DFT results

Crystal & Symmetry & Case & measured & Method & Result \\
\hline
tetragonal Nb5S2 & I4/mmm & - & - & r2SCAN+rVV10 & bulk modulus B0 111 GPa \\
cubic NiPd3Cu4 & Im-3m & - & - & r2SCAN & net magnetization 0.10 μ_B/atom \\
tetradymite-type Sb2Te2S & - & start: HSE06 & - & G0W0@HSE06 with spin-orbit coupling & G₀W₀ margin of the topological class 0.16 eV; E_inv (G0W0, negative for inverted bands) 0.16 eV \\
monoclinic InSbO4 & P2_1/c & - & - & r2SCAN+rVV10 & net magnetization 0.00 μ_B/atom \\
tetragonal Zr3Ge2 & P4/mbm & - & - & r2SCAN & E_f -0.89 eV atom⁻¹ \\
triclinic CaAl2TaS6 & P-1 & - & - & r2SCAN & net magnetization 0.00 μ_B/atom \\
GaRuNbO6 & Pnc2 & - & - & r2SCAN & average volume per atom 10.7 Å³/atom \\
monoclinic Ag2S2O5 & Cm & - & - & r2SCAN+rVV10 & average volume per atom 14.6 Å³/atom \\
tetragonal La3B2 & P4/mbm & spin-restricted & - & r2SCAN & density 6.00 g/cm3; cohesive energy (E_coh) 5.13 eV atom⁻¹; N(EF) 0.70 per eV per atom \\
tetragonal LiZn2InTe4 & I-42m & - & - & HSE06 & E_f -0.69 eV atom⁻¹ \\
orthorhombic Ca6La4Fe4Nb4As3PN12S2 & Amm2 & (001) facet, spin-restricted & - & PBEsol & surface formation energy 0.64 J/m² \\
orthorhombic NiGeRuO5 & Pnma & - & - & r2SCAN+U & calculated band-gap energy 0.48 eV \\
tetragonal RbBaHgSb & P4/nmm & - & - & r2SCAN & modulus of rigidity 12 GPa; Young modulus 31 GPa \\
cubic Ti3Sb4 & I-43d & - & - & r2SCAN+rVV10 & net magnetization 0.00 μ_B/atom \\
rhombohedral Zn3As2 & R-3 & - & Zn3As2 (tetragonal): density = 5.58 g/cm³ & r2SCAN & density 5.68 g/cm3; formation energy with respect to competing phases 76 meV/atom; cohesive energy (E_coh) 2.16 eV atom⁻¹ \\
tetragonal CrBi3As & P4/nmm & - & - & r2SCAN+rVV10 & E_f 0.04 eV atom⁻¹ \\